First-principles data

r2SCAN+rVV10 predicts that the band of the rock of CH3 bonded to N (the 3rd highest in wavenumber of 4 such; one mode per cell) at the reacting site before the step O-H* + O-SiMe2(NMe2)* → (O)2SiMe2* + HNMe2 (earlier: SiMe2(NMe2)2 binds at O-H and loses NMe2 as HNMe2) on a-SiO2 surface at a coverage of 4.1 OH/nm² (computational cell 1.5 nm² in area) (remark: not checked against measurements; one small patch, and a learned potential made the glass) has an integrated IR absorption intensity per cell, polarised along the surface normal of 6.0 km/mol.
r2SCAN+rVV10 predicts that the band of the Ge-Si stretch of SiH2 bonded to Cl and Ge (mixed with the motion of the slab's own bonds; one mode per cell) at the reacting site before the step SiH2Cl* → SiH* + HCl(g) (at two bonded surface atoms (Ge-SiH2Cl and Ge-H)) on otherwise H-passivated (110) surface of Si (computational cell 1.3 nm² in area) (remark: not checked against measurements; this method's intensities are noisy on Si and Ge, and weak ones by twofold or more; less sure, as it couples to atoms that were held) has an integrated IR absorption intensity per cell, polarised along the surface normal of 0.0 km/mol.